crystal & symmetry & case & method & remark & result \\
\hline
MgLa2Au3Ga4 & P-4m2 & neutral Ga vacancy (site 2 of 3), 30-atom cell & r²SCAN+SOC & - & density of states within about 0.4 eV of the Fermi energy 0.504 states/eV per atom \\
tetragonal Sr2ZnGa4Ge3 & P-4m2 & neutral Zn-on-Ge antisite (ZnGe) (5-fold site), 30-atom host supercell, chemical potentials taken from the elemental phases & SOGGA11 & doubtful: it includes the strain energy of another functional's geometry & E_f 0.16 eV \\
tetragonal U2Ni2In & P4/mbm & Al incorporated on the In sublattice (AlIn), on 1 of 6 sublattice sites & LDA & - & density of states within about 0.4 eV of the Fermi energy 2.576 states/eV per atom; net μ_spin per cell 11.78 μ_B; largest local magnetic moment (spin contribution) 0.898 μ_B \\
A15-type V3Ge & - & Re incorporated on the vanadium sublattice (Re_V), on 1 of 24 sublattice sites & LDA & - & density of states within about 0.4 eV of the Fermi energy 1.228 states/eV per atom \\
tetragonal Ag4TiSe4 & I-4 & I incorporated on the Se sublattice (ISe), on 1 of 20 sublattice sites & r²SCAN & - & net μ_spin per cell 0.999 μ_B; largest local magnetic moment (spin contribution) 0.723 μ_B \\
tetragonal Zr2Cu2GeSiP2 & P-4m2 & neutral Ge-on-Si antisite (GeSi), 32-atom host supercell, chemical potentials taken from the elemental phases & HSE06 & doubtful: it includes the strain energy of another functional's geometry & E_f 0.10 eV \\
Li2BaSrBi2 & C2/m & - & r²SCAN & - & volume per atom 31.5 Å³/atom \\
orthorhombic MnTiO3 & Pnma & (100) face, t_film = 10.6 Å & SOGGA & not the ground state & VBM depth below vacuum 4.54 eV \\
Mg2InN & R-3m & (11-20) surface, 9.6 Å film & r²SCAN+D3(BJ)-ATM & - & density of states within about 0.2 eV of the Fermi energy 0.257 states/eV per atom \\
orthorhombic Mg2RuH4 & Cmcm & - & revPBE0 & - & calculated widest gap in the density of states around E_F 2.369 eV; calculated energy gap between occupied and unoccupied states 2.369 eV \\
rhombohedral Mg5Ta3N8 & R-3m & - & r²SCAN & - & lattice constant a 6.152 Å; lattice constant c 15.17 Å \\
gamma-Ge3N4 & Fd-3m & Ta substituting for Ge (4-fold site), 1 in 12 & PET-OMat-S (machine-learned potential) & - & ΔE_sub -1.68 eV \\
rhombohedral Sb & R-3m & Au substitutional (AuSb), on 1 of 32 sublattice sites & PBEsol & - & density of states within about 0.4 eV of the Fermi energy 0.358 states/eV per atom \\
tetragonal MgCd2HgSe4 & I-42m & - & r²SCAN & - & volume per atom 28.4 Å³/atom \\
tetragonal TaCuGa2 & P4/mmm & Mo incorporated on the Ta sublattice (MoTa), on 1 of 8 sublattice sites & PET-MAD-S 1.6 (machine-learned potential) & - & ΔE_sub 0.31 eV \\
Fe3Pt2Pd & - & (101) film, about 10 Å thick ({301} on the underlying tetragonal axes), with Co for the outermost Pt & PBEsol & - & density of states within about 0.2 eV of the Fermi energy 0.863 states/eV per atom; near-E_F spin polarization -59.04 %; largest local magnetic moment (spin contribution) 3.060 μ_B \\